Relaxed structures from a DFT study of the reaction Ta(CH3)3Cl2* → Ta(CH2)(CH3)2Cl2* + H* on Al-terminated Al3Ta(110) precovered with 17.2 H per nm²

They can include metastable forms and reference structures, such as a clean host or a free molecule. Learned potentials proposed many of the starting structures, and made any amorphous part.

A slab (Al66H24Ta18), relaxed in rev-vdW-DF2 with the first 48 atoms held:
108
Lattice="10.8783 0 0 -2.7196 12.8247 0 0 0 27.5" pbc="T T F"
Al 1.36 2.138 6
Al 4.079 2.138 6
Al 6.799 2.138 6
Al 9.518 2.138 6
Al -1.36 6.412 6
Al 1.36 6.412 6
Al 4.079 6.412 6
Al 6.799 6.412 6
Al -1.36 10.687 6
Al 1.36 10.687 6
Al 4.079 10.687 6
Al 6.799 10.687 6
Al 0 0 7.36
Ta 2.72 0 7.36
Al 5.439 0 7.36
Ta 8.159 0 7.36
Ta 0 4.275 7.36
Al 2.72 4.275 7.36
Ta 5.439 4.275 7.36
Al 8.159 4.275 7.36
Al 0 8.55 7.36
Ta 2.72 8.55 7.36
Al 5.439 8.55 7.36
Ta 8.159 8.55 7.36
Al 1.36 2.138 8.72
Al 4.079 2.138 8.72
Al 6.799 2.138 8.72
Al 9.518 2.138 8.72
Al -1.36 6.412 8.72
Al 1.36 6.412 8.72
Al 4.079 6.412 8.72
Al 6.799 6.412 8.72
Al -1.36 10.687 8.72
Al 1.36 10.687 8.72
Al 4.079 10.687 8.72
Al 6.799 10.687 8.72
Ta 0 0 10.079
Al 2.72 0 10.079
Ta 5.439 0 10.079
Al 8.159 0 10.079
Al 0 4.275 10.079
Ta 2.72 4.275 10.079
Al 5.439 4.275 10.079
Ta 8.159 4.275 10.079
Ta 0 8.55 10.079
Al 2.72 8.55 10.079
Ta 5.439 8.55 10.079
Al 8.159 8.55 10.079
Al 9.506 2.137 11.441
Al -1.306 6.391 11.38
Al 4.069 6.406 11.441
Al 6.773 6.388 11.396
Al 6.787 10.686 11.436
Al 1.346 2.133 11.477
Al 6.782 2.149 11.46
Al 4.066 2.156 11.502
Al 1.381 6.393 11.471
Al -1.345 10.689 11.454
Al 4.069 10.677 11.481
Al 1.355 10.689 11.58
Ta 2.627 0.017 12.797
Al 2.782 4.233 12.795
Ta 0.027 4.283 12.821
Ta 5.502 4.339 12.836
Al 8.201 4.259 12.847
Al 0.028 8.496 12.837
Al 5.471 8.476 12.795
Ta 8.186 8.525 12.829
Al 2.662 12.803 12.79
Ta 5.386 12.82 12.825
Al 8.094 12.796 12.824
Ta 2.744 8.504 12.86
H 8.17 6.72 12.998
H 4.104 0.592 13.815
Al 6.783 2.1 14.168
Al 9.521 2.096 14.178
Al 1.388 2.286 14.231
Al 1.339 6.205 14.248
Al 4.088 6.385 14.189
Al 6.864 10.631 14.172
Al -1.266 10.668 14.182
Al -1.298 6.38 14.252
Al 6.755 6.415 14.267
H 3.495 9.29 14.342
Al 4.134 10.986 14.304
H 0.113 11.834 14.296
H 2.169 0.738 14.43
H 2.618 7.67 14.465
H 0.269 4.217 14.637
H 5.822 4.596 14.621
H 8.164 8.557 14.644
H 5.218 12.681 14.651
Al 4.437 3.263 15.107
Al 1.617 9.677 15.082
H 8.202 2.629 15.219
H 5.505 10.219 15.234
H 8.192 11.143 15.237
H -0.011 1.7 15.255
H 2.679 2.77 15.297
H 2.725 5.756 15.265
H 8.162 6.032 15.317
H 2.758 11.175 15.34
H 5.613 1.846 15.414
H 0.075 6.827 15.359
H 5.359 6.872 15.351
H -0.156 10.008 15.353
H 4.496 3.841 16.596
H 1.849 9.098 16.552
